First-principles data

formula & space group & case & method & result & expt. \\
\hline
TmCu₄Al₈ & I4/mmm & - & r2SCAN meta-GGA & D_calc 5.52 g cm⁻³; energy above the convex hull of competing phases -4 meV per atom; DOS at EF 0.25 per eV per atom & - \\
SrCdO₂ & R-3m & - & r2SCAN+rVV10 & D_calc 6.57 g cm⁻³; energy above the convex hull of competing phases 21 meV per atom; crystal binding energy relative to isolated atoms 4.41 eV atom⁻¹ & - \\
ScTiSn & I4/mmm & - & r2SCAN meta-GGA & D_calc 5.38 g cm⁻³; energy above the convex hull of competing phases 17 meV per atom; crystal binding energy relative to isolated atoms 4.56 eV atom⁻¹; DOS at EF 0.60 per eV per atom & - \\
Ba₂NpMoO₆ & I4/m & - & r2SCAN meta-GGA & D_calc 7.68 g cm⁻³; energy above the convex hull of competing phases 38 meV per atom; crystal binding energy relative to isolated atoms 6.11 eV atom⁻¹ & - \\
Ag₂MgGeTe₄ & I-42m & - & r2SCAN meta-GGA & D_calc 5.35 g cm⁻³; energy above the convex hull of competing phases 14 meV per atom; crystal binding energy relative to isolated atoms 2.87 eV atom⁻¹ & - \\
Y8VNi7Bi8 & F-43m & - & r2SCAN meta-GGA & D_calc 8.58 g cm⁻³; energy above the convex hull of competing phases 117 meV per atom; crystal binding energy relative to isolated atoms 4.36 eV atom⁻¹; DOS at EF 0.00 per eV per atom & - \\
InGeTe₃ & R-3 & - & optB86b-vdW & D_calc 5.97 g cm⁻³; energy above the convex hull of competing phases 9 meV per atom & - \\
SnVO4 & I41md & - & r2SCAN+U & D_calc 5.90 g cm⁻³; energy above the convex hull of competing phases 40 meV per atom & - \\
ScPd₁₅Cu₄ & P4/mmm & - & r2SCAN meta-GGA & D_calc 10.89 g cm⁻³; energy above the convex hull of competing phases 18 meV per atom; crystal binding energy relative to isolated atoms 4.28 eV atom⁻¹; DOS at EF 0.95 per eV per atom & - \\
Nd₂PtGe₃ & Pmm2 & - & r2SCAN meta-GGA & D_calc 8.74 g cm⁻³; energy above the convex hull of competing phases 37 meV per atom; DOS at EF 0.43 per eV per atom & - \\
BaIn & R-3m & - & r2SCAN+rVV10 & D_calc 4.64 g cm⁻³; energy above the convex hull of competing phases 130 meV per atom; crystal binding energy relative to isolated atoms 2.90 eV atom⁻¹; DOS at EF 0.74 per eV per atom & - \\
SrIr₂Ge₂ & I4/mmm & - & GGA-PBEsol & D_calc 11.03 g cm⁻³; energy above the convex hull of competing phases -90 meV per atom; DOS at EF 0.27 per eV per atom & - \\
ZnInAlO₄ & Imma & - & r2SCAN meta-GGA & D_calc 5.82 g cm⁻³; energy above the convex hull of competing phases 88 meV per atom; crystal binding energy relative to isolated atoms 4.94 eV atom⁻¹ & - \\
RhZn & Pm-3m & - & r2SCAN meta-GGA & D_calc 10.48 g cm⁻³; energy above the convex hull of competing phases -41 meV per atom; crystal binding energy relative to isolated atoms 3.87 eV atom⁻¹; DOS at EF 0.47 per eV per atom & - \\
olivine-type Cd₂GeO₄ & - & - & r2SCAN+rVV10 & D_calc 6.30 g cm⁻³; energy above the convex hull of competing phases -14 meV per atom; crystal binding energy relative to isolated atoms 4.16 eV atom⁻¹ & density 6.4 g/cm³ (olivine, direct density measurement) \\
LaAgAl₂ & Cmcm & - & r2SCAN meta-GGA & D_calc 5.41 g cm⁻³; energy above the convex hull of competing phases 45 meV per atom; crystal binding energy relative to isolated atoms 3.92 eV atom⁻¹; DOS at EF 0.57 per eV per atom & - \\
CuAl2AsSe2 & I-4m2 & - & r2SCAN meta-GGA & D_calc 4.40 g cm⁻³; energy above the convex hull of competing phases 13 meV per atom; crystal binding energy relative to isolated atoms 3.87 eV atom⁻¹ & - \\
In₂BiTe & P-3m1 & - & r2SCAN meta-GGA & D_calc 6.14 g cm⁻³; energy above the convex hull of competing phases 55 meV per atom; crystal binding energy relative to isolated atoms 2.57 eV atom⁻¹; DOS at EF 0.02 per eV per atom & - \\
Y7HgMn8Te8O48 & P1 & - & r2SCAN+U & D_calc 5.66 g cm⁻³; energy above the convex hull of competing phases 4 meV per atom & - \\
TlPrTe₂ & R-3m & - & r2SCANh & D_calc 6.68 g cm⁻³; energy above the convex hull of competing phases -50 meV per atom & density 6.76 g/cm³ (α-NaFeO2 type, X-ray density) \\
delafossite CuInO₂ & - & - & r2SCAN meta-GGA & D_calc 6.39 g cm⁻³; energy above the convex hull of competing phases 21 meV per atom; crystal binding energy relative to isolated atoms 4.32 eV atom⁻¹ & - \\
stibnite (Sb₂S₃) & - & - & r2SCAN+rVV10 & D_calc 4.57 g cm⁻³; energy above the convex hull of competing phases -68 meV per atom; crystal binding energy relative to isolated atoms 3.28 eV atom⁻¹ & density 4.61 g/cm³ (orthorhombic, single crystal, 293 K), cohesive energy 3.12 eV per atom (heats of formation) \\
CaNdTe₂ & P4/nmm & - & r2SCAN meta-GGA & D_calc 5.68 g cm⁻³; energy above the convex hull of competing phases -2 meV per atom; DOS at EF 0.22 per eV per atom & - \\
Co8Al16B & F-43m & no spin & r2SCAN meta-GGA & D_calc 4.69 g cm⁻³; crystal binding energy relative to isolated atoms 4.43 eV atom⁻¹; DOS at EF 0.127 per eV per atom & - \\
NaNd(SeO₄)₂ & P-1 & - & r2SCAN meta-GGA & D_calc 4.47 g cm⁻³; energy above the convex hull of competing phases -44 meV per atom & - \\
V₅O₁₂ & P2₁/c & - & r2SCAN+U & D_calc 2.97 g cm⁻³; energy above the convex hull of competing phases 28 meV per atom & - \\
Ag2SiP2 & I-42d & - & r2SCAN meta-GGA & D_calc 5.53 g cm⁻³; energy above the convex hull of competing phases -15 meV per atom; crystal binding energy relative to isolated atoms 3.55 eV atom⁻¹ & - \\
RaMn₂P₂ & I4/mmm & - & r2SCAN meta-GGA & D_calc 5.94 g cm⁻³; energy above the convex hull of competing phases -243 meV per atom; crystal binding energy relative to isolated atoms 3.94 eV atom⁻¹ & - \\
zinc-blende ZnSe & F-43m & - & r2SCAN+rVV10 & D_calc 5.33 g cm⁻³; energy above the convex hull of competing phases -494 meV per atom; crystal binding energy relative to isolated atoms 3.01 eV atom⁻¹ & density 5.26 g/cm³ (cubic), cohesive energy 2.58 eV per atom (heats of formation) \\
CaCdO₂ & Pnma & - & r2SCAN meta-GGA & D_calc 5.62 g cm⁻³; energy above the convex hull of competing phases 99 meV per atom; crystal binding energy relative to isolated atoms 4.35 eV atom⁻¹ & - \\
Ni₂HTeO₆ & P1 & - & r2SCAN meta-GGA & D_calc 5.55 g cm⁻³; energy above the convex hull of competing phases 60 meV per atom; crystal binding energy relative to isolated atoms 4.14 eV atom⁻¹ & - \\
Ca₁₆FeSi₇O₃₂ & P1 & - & r2SCAN0 & D_calc 3.41 g cm⁻³; energy above the convex hull of competing phases 35 meV per atom & - \\